Calculated properties

According to transition-state theory on r2SCAN+rVV10, a single Ir adatom at a B step (with a triangular microfacet) of Ag(111) (remark: this method missed its lab check on barriers; the adatom is metastable, as it's lower once it enters or rearranges the surface; functionals disagree on its spin; the prefactor is assumed, and may be tenfold off; only a scale, as the barrier is under 3 kT) has a rate per path of descending the step by exchange (25 °C) of 1.2e+12 s⁻¹, a rate per path of descending the step by exchange (100 °C) of 1.2e+12 s⁻¹, a rate per path of descending the step by exchange (250 °C) of 1.2e+12 s⁻¹ and a rate per path of descending the step by exchange (400 °C) of 1.2e+12 s⁻¹.
According to CCSD(T)//ωB97X-D3(BJ), the gas-phase electron-impact dissociative ionization TiCl<sub>3</sub>(NCO) + e⁻ → NCO⁺ + TiCl<sub>3</sub> + 2e⁻ (remark: not checked against measurements; some of this molecule's thresholds have a large triples correction) has a thermochemical threshold energy at 0 K of 15.88 eV.